DFT results

crystal  space group  experimental value  theory  E<sub>coh</sub> per atom [eV/atom]
wurtzite MgO  P63mc  MgO (Fm-3m): cohesive energy 1000 kJ/mol  AFQMC  5.088